Al3N2Sb (space group Immm, No. 71)
functional: LDA
remark: doubtful: it relaxed to a cell whose proportions differ from the given one's by over 8%
density of states within about 0.2 eV of the Fermi level: 0.226 states/eV per atom

AgAuGaBO4 (space group I-4, No. 82)
functional: r2SCAN
density of states within about 0.2 eV of the Fermi level: 0.312 states/eV per atom